formula & space group & case & method & remark & result \\
\hline
Si(001)-2x1:Cl & - & reaction SiCl2(g) + Cl* → SiCl3* (insertion in a surface bond) at a surface Ge atom next to Si, surface supercell of 2.36 nm² & ωB97M-V//r²SCAN+rVV10 & not checked against measurements & activation barrier (from the adsorbed state) 0.39 eV; transition-state energy (relative to the separated reactants) 0.05 eV; reverse barrier 1.96 eV; overall barrier (largest rise from any state to a later one) 0.39 eV \\
AlCl₃ adsorbate on clean α-quartz SiO₂(0001), siloxane-terminated & - & molecular adsorption, coverage 0.70 nm⁻² & HSE06-D3//r²SCAN+rVV10 & not checked against measurements & adsorption energy (against half a free Al2Cl6 molecule) -0.13 eV \\
second transition state for Si–Ge bond cleavage in SiH₂(GeH₃)-GeH₃ (SiGe cluster model) by HCl in aqueous solution & - & 3 further explicit waters, etchant at 1 mol/L, its parts already together, direct path with no adduct; at this point: H transfer & B3LYP-D4/C-PCM & - & Si-Ge distance (bond to the leaving group) 3.793 Å; magnitude of the imaginary frequency 299 cm-1 \\
wurtzite zinc monoxide & P6₃mc, hexagonal & N_O-Hᵢ pair, lowest formation energy configuration for each q & DD-r²SCAN & not checked against measurements & relaxation volume (charge +1, Fermi level at the valence band top) 8.9 Å³; relaxation volume (charge +1, Fermi level at the conduction band bottom) 11.4 Å³; slope of the formation energy with tensile biaxial strain in the (001) plane (charge +1, Fermi level at the valence band top) -111 meV/%; slope of the formation energy with tensile strain under uniaxial stress along [100] (charge +1, Fermi level at the valence band top, minimum over orientations) -44 meV/%; slope of the formation energy with tensile strain under uniaxial stress along [100] (charge +1, Fermi level at the valence band top, maximum over orientations) -24 meV/% \\
O at the interface of a Σ13 (510)[001] symmetric tilt bicrystal of fcc Cu & - & interstitial solute, areal density 3.07 nm⁻² & DFT-r2SCAN & - & shortest O-Cu distance 1.94 Å; Bader charge of the O solute -1.13 e; expansion normal to the boundary, relative to the clean one 0.21 Å \\
surface reaction IrH(PF₃)₃_ads → Ir(PF₃)₃_ads + H_ads on single-crystal Ir(111) & - & - & rev-vdW-DF2 & this method puts whole depositions too far uphill & reaction energy (each species adsorbed separately) -0.27 eV \\
amorphous In-Ga-Zn oxide (In:Ga:Zn = 1:2:1) & - & O atom (bonded to 3 Ga and 1 Zn; 2.78 Å from the defect) at an O vacancy (charge +2; the missing O was bonded to 3 Ga; nearest metals Ga at 2.0 Å, Ga at 2.1 Å, Ga at 2.2 Å, Zn at 2.7 Å and Zn at 3.1 Å) & DFT-r2SCAN & such values missed their lab check; a learned potential made the glass & quadrupole coupling C_Q of ¹⁷O 2.18 MHz; field-gradient asymmetry η 0.41 \\
sulfur–barium neutral-atom pair in isolation & - & lowest-energy state found, classical scattering from the repulsive branch, as a function of c.m. collision energy & scalar-relativistic Hartree-Fock & not checked against measurements & momentum-transfer cross section (at 100 eV) 4.91 Å²; momentum-transfer cross section (at 300 eV) 2.88 Å²; momentum-transfer cross section (at 1000 eV) 1.39 Å²; momentum-transfer cross section (at 3000 eV) 0.661 Å² \\
amorphous Ga-Zn-O with Ga:Zn = 1:1 & - & O atom (neighbours Ga at 1.90 Å (which has 4 O), Zn at 1.97 Å (3 O), Zn at 2.05 Å (4 O), Zn at 2.13 Å (4 O); 3.48 Å from the defect) at interstitial H (charge -1; as H on metal; nearest metals Zn at 1.7 Å, Zn at 1.9 Å, Zn at 2.3 Å, Zn at 2.8 Å and Zn at 3.0 Å) & LAK on r²SCAN geometries & such values missed their lab check; a learned potential made the glass; usually not the lowest form at this charge; includes a lasting rearrangement of the glass & quadrupole coupling C_Q of ¹⁷O 1.86 MHz; field-gradient asymmetry η 0.67 \\
the aqueous conversion of [Zn(C7H5O2)(H2O)5]⁺ (octahedral, singlet, ligand bound by 1 carboxyl O) to [Zn(C7H5O2)(H2O)4]⁺ (octahedral, singlet, ligand bound by 2 carboxyl O) & - & balanced by liquid water; ligand, in any protonation state: benzoate & r²SCAN-D4/SMD//B3LYP-D4 with no outer waters & not checked against measurements & standard Gibbs energy change at 25 °C 1.4 kJ/mol \\
gas-phase reaction Hf(CH3)2Cp2 + cyclo[OSiH2OSiH2] → Hf(OSiH2OSiH2(cyclo[CHCHCHCHCH]))(CH3)2Cp & - & second reactant: a molecular model of a siloxane ring of two Si; surface modeled: silica & ωB97X-D3(BJ) & - & Hirshfeld charge on the Hf in the product 0.69 e; Hirshfeld charge on the Si at the reaction site in the product 0.41 e \\
2D SnSe (monolayer, SnS prototype) & - & at -2% strain along the zigzag axis with the other axis held, uniform polarization reversal at fixed lattice, at the transition state & r²SCAN+rVV10 & not checked against measurements & shortest Sn-Se distance (Sn with 5 neighbors) 2.68 Å; longest Sn-Se distance (Sn with 5 neighbors) 3.23 Å \\